Calculated properties

[revTPSS] LaAu4Pd in F-43m: computed band gap = 0.00 eV
[optB88-vdW] HfTeH2 in R-3m: lowest optical phonon at the zone centre (negative if imaginary) = 36.69 cm⁻¹
[GGA-PBEsol] Ga4InN5 in I-4: volume = 12.1 Å³ per atom
[HSE06+D3(BJ)] V4TeSe in Imma: energy of formation = -0.38 eV per atom
[r²SCAN] InRu3Ti4 in P4/mmm: computed band gap = 0.00 eV
[HSE] AlRuTi2 in Immm: computed band gap = 0.00 eV
[GGA-PBEsol] Pt4IrCo in C2/m: density of states within about 0.4 eV of the Fermi level = 1.275 states/eV per atom, spin polarisation near the Fermi level = -19.85 %, highest zone-centre vibration of the computed cell = 211.8 cm⁻¹, largest spin moment on one atom = 2.008 μB, energy of mixing from IrPt2 and CoPt2 in the Immm structure = -8.764 meV/atom
[rev-vdW-DF2] CdZnMgSeTe2 in C2: energy of formation = -0.65 eV per atom
[HISS] In3Al2P3As2 in R3m: computed band gap = 1.93 eV
[HSE] Ga2CuLiSe4 in I-42m, +1% uniaxial strain along [100]: computed band gap = 1.57 eV
[HSE06+D3(BJ)] SnZr2S5Se in P3m1, at 3 GPa (remark: without LO-TO splitting): top optical phonon = 384 cm⁻¹
[GGA-PBEsol] ZnPt2Au in I-4m2, -3% biaxial strain in the (001) plane: lowest optical phonon at the zone centre (negative if imaginary) = 86.09 cm⁻¹
[r²SCAN] Si3C in P3m1, at 3 GPa: density of states within about 0.4 eV of the Fermi level = 0.171 states/eV per atom
[r²SCAN] AlCuAg in I4mm (remark: doubtful: it relaxed to a cell whose proportions differ from the given one's by over 8%): elastic constant C44 = 84.75 GPa
[M05-2X] CdCN2 in R-3m: computed smallest direct gap = 6.366 eV
[SevenNet-0 (machine-learned potential)] LiSr2CuO4 in P4/mmm: lowest optical phonon at the zone centre (negative if imaginary) = 91.26 cm⁻¹